Formula  Space group  Method  Result
C2 In1 Sb1 Ti4  #187  r2SCAN meta-GGA  Ti–C nearest-neighbor distance 2.13 Å; Ti–Sb nearest-neighbor distance 2.90 Å; Ti–In nearest-neighbor distance 3.03 Å
Cu1 Mo1 Pd6  #123  r2SCAN meta-GGA  Mo–Pd nearest-neighbor distance 2.71 Å; minimum Pd–Pd interatomic distance 2.71 Å; Pd–Cu nearest-neighbor distance 2.75 Å
Fe1 Ru4 Sc3  #123  r2SCAN meta-GGA  Fe–Ru nearest-neighbor distance 2.62 Å; Sc–Ru nearest-neighbor distance 2.73 Å
Cl1 Cs4 H1 Se1  #107  r2SCAN+rVV10  Cs–H nearest-neighbor distance 2.79 Å; Cs–Se nearest-neighbor distance 3.46 Å; Cs–Cl nearest-neighbor distance 3.50 Å
C₁₅H₁₈BrNO₄S  #4  r2SCAN+rVV10  C–Br nearest-neighbor distance 1.91 Å
B2 Fe5 Nb2 Ta1  #127  r2SCAN meta-GGA  Fe–B nearest-neighbor distance 2.09 Å; Ta–Fe nearest-neighbor distance 2.53 Å; Nb–B nearest-neighbor distance 2.54 Å
C1 N2 V8  #12  r2SCAN meta-GGA  V–C nearest-neighbor distance 1.92 Å; V–N nearest-neighbor distance 1.93 Å
Ag1 P1 S4  #2  r2SCAN+rVV10  P–S nearest-neighbor distance 2.03 Å; Ag–S nearest-neighbor distance 2.37 Å